Computed values

ωB97M-V/SMD//B3LYP-D4 with no outer waters run on [Ga(C2H4NO2)3](aq), octahedral, singlet, ligand bound by 3 amine N and 3 carboxyl O; ligand, in any protonation state: glycinate finished: partial charge on Ga from IAO population analysis = 1.23 e, mean intrinsic atomic orbital charge per glycinate ligand = -0.41 e, intrinsic atomic orbital (IAO) charge of the most positive hydrogen = 0.352 e
ωB97M-V/SMD//B3LYP-D4 with no outer waters run on [Ga(C3H4N2)3(H2O)3]3+ (solvent: water), octahedral, singlet, ligand bound by 3 ring N, protonated at ring N ×3; ligand, in any protonation state: imidazole finished: partial charge on Ga from IAO population analysis = 1.25 e, mean intrinsic atomic orbital charge per imidazole ligand = 0.35 e, mean IAO charge of the aqua ligands = 0.23 e, intrinsic atomic orbital (IAO) charge of the most positive hydrogen = 0.446 e